Calculated properties

RPBE run on AlZr (space group Cmcm, no. 63), N in an interstitial position adjacent to a Zr vacancy defect, in a hole beside the vacant site (remark: not checked against measurements) finished: formation energy relative to that of another arrangement of the same pair = -0.46 eV, relative formation energy of N (most stable site = 0) under extreme Zr-rich conditions, at which a native defect forms at no energy cost = 3.06 eV, relative formation energy of N (most stable site = 0) under extreme Al-rich conditions, at which a native defect forms at no energy cost = 1.87 eV, E_f − E_f,min for N sites at mid-range chemical potentials = 2.46 eV